DFT results

Al10 Ta1 W1 [P312] was studied in EAM (force field), where its lowest optical phonon at the zone centre (negative if imaginary) equals 36.00 cm⁻¹.

Within DFT (PBEsol), Ga [Cmce] (biaxial ε∥ = -3%, (001) plane) is found to have a lowest optical phonon at the zone centre (negative if imaginary) of 87.38 cm⁻¹.

Within revPBE, cubic CaF2 ([001]–[110] shear strain: +2.25%) is found to have a lowest optical phonon at the zone centre (negative if imaginary) of 194.2 cm⁻¹, a mean electronic relative permittivity of 2.221 and a long-wavelength refractive index (mean over directions) of 1.490. In the lab, unstrained CaF2 (Fm-3m) shows an electronic permittivity of 2.06. In the lab, unstrained CaF2 (fluorite, Fm-3m) shows a refractive index of 1.44 (at 589 nm, colorless).

In2 N1 P1 [P3m1] was studied in optB88-vdW, where its lowest optical phonon at the zone centre (negative if imaginary) equals 58.24 cm⁻¹.

Within PET-OMAD-S (machine-learned potential), a sheet of Mo1 Se1 Te1 (-3% uniaxial strain along the shortest lattice vector) is found to have a lowest optical phonon at the zone centre (negative if imaginary) of 134.5 cm⁻¹.

As1 Co1 Zr1 [F-43m] was studied in DFT (PBEsol), where its lowest optical phonon at the zone centre (negative if imaginary) equals 222.8 cm⁻¹, its mean electronic relative permittivity equals 18.01, its long-wavelength refractive index (mean over directions) equals 4.244 and its birefringence (extraordinary less ordinary index) equals 0.000.

Within DFT (PBE), K1 Nb1 Se3 [R3m] is found to have a lowest optical phonon at the zone centre (negative if imaginary) of 41.42 cm⁻¹.

CuPt-type InGaP2 (biaxial ε∥ = +2%, (0001) plane) was studied in DFT (PBE), where its lowest optical phonon at the zone centre (negative if imaginary) equals 65.17 cm⁻¹.